DFT results

Crystal, Case, Theory, Remark, Result
amorphous SiO2 with 4.1 OH/nm², "inhibitor layer of 1,2-ethanedithiol (bound by ethanedithiol → C2H5S2* + H*, opening a bond of the surface), 1.45 nm² cell, 0.7 molecules per nm²", r2SCAN+rVV10, one patch of a glass that a learned potential made; sensitive to the site; the slab has a lower form; this layer may not form, slab HOMO energy vs. vacuum -6.41 eV; energy of the slab's lowest empty electronic level with the vacuum level at zero -1.74 eV
"mixed H/Br-terminated Si(111), made from the one-H-per-top-Si-atom surface by replacing 5.2 H per nm² with Br", 1.15 nm² cell, HSE06//r2SCAN+rVV10, r2SCAN+rVV10 missed its lab check on level shifts, "highest occupied state of the slab relative to the vacuum level -5.85 eV; lowest empty electronic level of the slab, measured from vacuum -4.20 eV"
"Al2O3 (amorphous, clean surface)", "etch step HCl(g) → Cl (on 1 Al) + H (on 1 O) (HCl splitting its H-Cl bond, starting over Al and O), 1.11 nm² cell", r2SCAN+rVV10, one patch of a glass that a learned potential made, vacuum-aligned HOMO level of the starting slab -7.20 eV; pre-reaction lowest unoccupied energy level of the slab with respect to vacuum -2.90 eV; outward supercell dipole with surface-bound products minus that of the starting surface -0.09 e Å
Ge(111):H (1 H per top Ge), "etch step (*Ge)2GeF2 + HF(g) → (*Ge)GeF3 + *GeH (HF breaking the Ge-Ge back bond; once the site has reacted with 1 HF), 1.25 nm² cell", r2SCAN+rVV10, "its k-points omit Γ, so the gap may be too wide", vacuum-aligned HOMO level of the starting slab -5.20 eV; pre-reaction lowest unoccupied energy level of the slab with respect to vacuum -3.65 eV
a-Si3N4 surface model with 4.3 NH2 sites and 4.3 NH sites per nm², "etch step (*N)3Si(NH2) + HCl(g) → (*N)3SiCl + NH3(g) (HCl replacing NH2), at the Si that starts bonded to N at 1.73, N at 1.73, N at 1.79 and N at 1.79 Å, whose 1.73 Å bond breaks, 1.16 nm² cell", r2SCAN+rVV10, "its edge-sharing tetrahedra may be unusually reactive; one patch of a glass that a learned potential made; one site of one small amorphous model; the surface is metastable, as it has a lower form", "vacuum-referenced energy of the slab's highest occupied state after reaction and desorption of any volatile product -4.97 eV; vacuum-aligned lowest unoccupied level of the product slab, free of gaseous products -1.09 eV; Δμ per cell along the outward normal (final minus initial surface, any gaseous product removed) -0.29 e Å"
hydrogen-passivated Si0.5Ge0.5(100)-(2×1) surface with a single H on every dimer atom, "inhibitor layer of (dimethylamino)trimethylsilane (bound by SiMe3(NMe2) + H* → SiC3H9* + C2H7N), 1.22 nm² cell, 0.8 molecules per nm²", r2SCAN+rVV10, this layer may not form, slab HOMO energy vs. vacuum -4.71 eV; energy of the slab's lowest empty electronic level with the vacuum level at zero -3.04 eV